Computed values

## Pb3S2Se (space group I4/mmm, no. 139), Cu_i^0 defect, cell size N_atoms = 30
PBE results
maximum host-atom displacement: 0.344 Å

## HfZrTi2N2 (space group Cmmm), neutral Ti interstitial, 24-atom cell
r²SCAN results
maximum host-atom displacement: 0.545 Å

## MgCd4ZnSe6 (space group Cm), neutral Mg interstitial, 36-atom cell
r²SCAN results
maximum host-atom displacement: 3.186 Å

## YSc3AlN5 (space group R3m), neutral N interstitial, 30-atom cell
PBE results
maximum host-atom displacement: 0.368 Å

## ordered Sc0.5In0.5N (space group Pmn21, no. 31), Li_i^0 defect, cell size N_atoms = 32
r²SCAN results
maximum host-atom displacement: 0.126 Å

## MgSc2Ga2 (space group P4/mbm, no. 127), Ga_i^0 defect, cell size N_atoms = 30
PBEsol results
maximum host-atom displacement: 0.682 Å

## ordered W0.5Mo0.5Te2 (space group P-6m2, no. 187), H_i^0 defect, cell size N_atoms = 24
PBE+D3(BJ) results
maximum host-atom displacement: 0.061 Å

## ordered Zr0.5Ti0.5SSe (space group P3m1, no. 156), Se_i^0 defect, -3% biaxial strain in the (0001) plane, 24-atom supercell
PBE+D3(BJ) results
maximum host-atom displacement: 0.323 Å

## wurtzite GaN (space group P63mc), neutral H interstitial, 36-atom cell
PBEsol results
maximum host-atom displacement: 0.464 Å

## Sr2CrO4Cl (space group Pbcm), neutral C interstitial, 32-atom cell
r²SCAN results
maximum host-atom displacement: 0.956 Å

## ordered TiSi0.5Ge0.5 (space group Pmmm, no. 47), H_i^0 defect, cell size N_atoms = 32
PBE results
maximum host-atom displacement: 0.177 Å

## Ta5AuS (space group F-43m, no. 216), S_i^0 defect, cell size N_atoms = 28
PBE results
maximum host-atom displacement: 0.281 Å

## ordered Mg0.5Zn0.5O (space group P3m1, no. 156), H_i^0 defect, cell size N_atoms = 36
PBE results
maximum host-atom displacement: 0.766 Å

## Al3PAs2 (space group I-4m2, no. 119), Al_i^0 defect, cell size N_atoms = 30
r²SCAN results
maximum host-atom displacement: 0.160 Å

## YAl2In2N5 (space group R3m, no. 160), N_i^0 defect, cell size N_atoms = 40
LDA results
maximum host-atom displacement: 0.654 Å

## monoclinic MoTe2, He_i^0 defect, cell size N_atoms = 24
r2SCAN+D3(BJ) results
maximum host-atom displacement: 0.242 Å

## rutile SnO2 (space group P42/mnm, no. 136), O_i^0 defect, +3% biaxial strain in the (001) plane, 24-atom supercell
PBE results
maximum host-atom displacement: 0.728 Å

## ordered Sn0.5Si0.5O2 (space group C2221, no. 20), H_i^0 defect, cell size N_atoms = 24
PBE results
maximum host-atom displacement: 0.443 Å

## Al4Hf2C5 (space group R-3m, no. 166), O_i^0 defect, cell size N_atoms = 33
PBE results
maximum host-atom displacement: 0.328 Å

## NbW (space group Cmmm, no. 65), O_i^0 defect, cell size N_atoms = 32
PBE results
maximum host-atom displacement: 0.343 Å

## Ge2Si (space group Pm, no. 6), O_i^0 defect, cell size N_atoms = 24
PBE results
maximum host-atom displacement: 0.455 Å

## InGaTe2 (space group P2/m), neutral O interstitial, 24-atom cell
PBE results
maximum host-atom displacement: 0.536 Å

## TiS2 (space group P-3m1, no. 164), Ti_i^0 defect, cell size N_atoms = 27
PBE+D3(BJ) results
maximum host-atom displacement: 0.102 Å

## MgAg2SiS4 (space group I-4, no. 82), Si_i^0 defect, cell size N_atoms = 32
PBEsol results
maximum host-atom displacement: 1.560 Å